Formula & Space group & Case & lab value & Theory & Remark & Result \\
\hline
MgGeAs$_2$(120) slab & Pna2$_1$ & - & - & r²SCAN & - & surface formation energy 0.59 J m-2 \\
Cu$_6$Be$_7$ & R$\bar{3}$m & - & - & r²SCAN & - & calculated density 6.06 g/cm^3; atomisation energy per atom 3.96 eV per atom; total density of states (TDOS) at E$_F$ 0.18 per eV per atom \\
RbLu7Ga6Si2O24 & C2 & (110) surface & - & r²SCAN & may be polar & surface formation energy 0.98 J m-2 \\
Cu$_2$MnGe & I4/mmm & - & Cu2MnGe (tetragonal): saturation moment per atom = 0.71 μB (printed as average moment per Mn atom) & r²SCAN & - & largest atomic magnetic moment 3.74 μ_B; saturation magnetic polarisation J$_s$ 0.85 T; Fermi-level spin polarization magnitude 26 %; energy by which FM order is favored over the best competing order 35 meV per magnetic atom \\
LaAsO$_4$ & I4$_1$/amd & temperature: 300 & - & Boltzmann equation in PET-MAD, on a structure that the potential relaxed and DFT didn't & - & average phonon thermal conductivity at room temperature from Boltzmann transport with an ML potential 8.98 W/(m·K); maximum directional lattice thermal conductivity κ$_{lat}$ at room temperature (BTE with MLIP force constants) 12.33 W/(m·K); lowest principal lattice thermal conductivity (LTC) at room temperature from a phonon BTE calculation with a machine learning potential (MLP) 7.31 W/(m·K); κ$_L$,max/κ$_L$,min at room temperature (MLIP, BTE) 1.69; directionally averaged lattice thermal conductivity κ$_L$ of the isotopically pure crystal at room temperature from the phonon BTE with an ML potential 9.00 W/(m·K); mean ratio of phonon linewidth to phonon frequency at room temperature from the Boltzmann equation with MLIP force constants 1.32 % \\
Zn$_2$AlO$_2$N & Cmc2$_1$ & - & - & r²SCANh & - & calculated E$_g$^dir 3.11 eV; calculated density 5.03 g/cm^3; formation energy with respect to competing phases 8 meV atom⁻¹ \\
ZnAl$_2$SiN$_4$ & I$\bar{4}$2m & - & - & DD-r²SCANH with spin-orbit coupling & - & calculated bandgap energy 5.40 eV \\
Nb3V3O8 & P21/m & gap: HSE06, wavelength: 1550, thickness: 500 & - & an independent-particle absorption spectrum (r²SCAN+U, shifted to HSE06's gap) & - & calculated absorption onset relative to the band gap 0.23 eV; n(1550 nm) 3.06; birefringence at 1550 nm 0.971 \\
CuTe$_2$(10$\bar{1}$0) slab & P$\bar{3}$m1 & - & - & r²SCAN+rVV10 & - & surface formation energy 0.37 J m-2 \\
Ca$_2$WRe$_2$O$_{12}$(110) slab & C2/c & - & - & r²SCAN & - & surface formation energy 0.31 J m-2 \\
BaSr$_2$Hf$_6$N$_9$ & P$\bar{3}$m1 & - & - & r²SCAN & - & polarization-dependent reflectance difference (633 nm) 13 points; average interband ε$_2$ from 800 to 2500 nm 4.6; ⟨σ$_{abs}$⟩/V over the 700–1350 nm band for a small sphere in H₂O 31.3 μm² per μm³; ⟨σ$_{abs}$⟩/V over the 400–700 nm band for a small sphere in H₂O 9.0 μm² per μm³ \\
Sc3C4 & P4/mmm & - & - & r²SCAN & - & highest Γ-point phonon frequency without LO–TO splitting 1610 1/cm; wavenumber of the softest optical phonon 140 1/cm; phonon ω$_{rms}$ 532 1/cm \\
KSiAsTe & Pca2$_1$ & - & - & r²SCAN & - & low-frequency dielectric constant 8.3 \\
ordered Cu$_2$Cd$_{0.5}$Zn$_{0.5}$SnS$_4$ & P$\bar{4}$2m & - & - & Boltzmann equation in r²SCAN & - & wave-like tunneling fraction of the lattice thermal conductivity at room temperature from the Boltzmann transport equation with r2SCAN 3.18 %; lattice thermal conductivity anisotropy ratio κ$_{max}$/κ$_{min}$ at room temperature (BTE, r2SCAN) 1.24; lattice thermal conductivity along the least conductive direction at room temperature (BTE, r2SCAN) 5.97 W/(m·K); mean phonon Γ/ω at room temperature (r2SCAN BTE) 2.03 %; isotropic average of the lattice thermal conductivity at room temperature at the r2SCAN level 6.94 W/(m·K) \\
CuAlS2 & Pna21 & carriers: electrons & - & a model fitted to full electron-phonon transport (PBEsol, on bands fitted to HSE06's) & - & peak directionally averaged thermoelectric power factor for electrons, predicted by a model fit to full matrix elements 8.1 μW/(cm K²) \\
RbPrS$_2$ & R$\bar{3}$m & - & - & HSE & 4f levels left out & calculated bandgap energy 3.12 eV \\
CrWO4 & C2/m & - & - & HSE & - & calculated E$_g$^dir 2.01 eV; calculated density 7.99 g/cm^3; formation energy with respect to competing phases -26 meV atom⁻¹ \\
Be$_4$GaO$_4$N & Imm2 & temperature: 300, grain: 20 & - & r²SCAN & - & lattice thermal conductivity along the most conductive direction at room temperature (BTE, r2SCAN) 88.42 W/(m·K); mean κ$_{lat}$ at room temperature with no phonon–isotope scattering (r2SCAN phonon BTE) 60.79 W/(m·K); 4-phonon to total scattering rate ratio for heat-carrying modes (phonon BTE, r2SCAN, 300 K) 3.9 %; thermal-conductivity-weighted median phonon mean free path at room temperature from r2SCAN BTE calculations 46.4 nm; aa component of the lattice thermal conductivity tensor at room temperature (BTE with r2SCAN force constants) 88.42 W/(m·K); κ$_{ph}$(300 K) parallel to b from the Peierls–Boltzmann equation at the r²SCAN level 70.13 W/(m·K) \\
GeIrTe(111) slab & P2$_1$3 & - & - & r²SCAN+rVV10 & - & surface formation energy 1.00 J m-2 \\
GeAs(100) slab & Pnnm & - & - & r²SCAN & - & WF 4.90 eV \\
AgAlSe2 & P212121 & temperature: 300 & - & r²SCAN+rVV10 & - & lattice thermal conductivity along the most conductive direction at room temperature (BTE, r2SCAN) 0.36 W/(m·K); mean κ$_{lat}$ at room temperature with no phonon–isotope scattering (r2SCAN phonon BTE) 0.34 W/(m·K); 4-phonon to total scattering rate ratio for heat-carrying modes (phonon BTE, r2SCAN, 300 K) 26.7 %; thermal-conductivity-weighted median phonon mean free path at room temperature from r2SCAN BTE calculations 1.3 nm; aa component of the lattice thermal conductivity tensor at room temperature (BTE with r2SCAN force constants) 0.32 W/(m·K); κ$_{ph}$(300 K) parallel to b from the Peierls–Boltzmann equation at the r²SCAN level 0.36 W/(m·K) \\
PbMo$_3$Te$_3$(301) slab & Imma & - & - & r²SCAN+rVV10 & - & surface formation energy 0.34 J m-2 \\
K$_4$Ba$_3$Bi$_7$O$_{21}$ & R$\bar{3}$m & - & - & r²SCAN+rVV10 & - & optical transmission window width above the lowest-energy plasmon 0.33 eV; bandwidth of hyperbolic dispersion 0.00 eV; CIELAB chroma C*$_{ab}$ 7; CIELAB lightness 36; a* (CIE 1976 L*a*b*) -5; color coordinate b* -5 \\
MgS2 & Pnnm & - & - & r²SCAN & - & G 36 GPa; E-modulus 91 GPa \\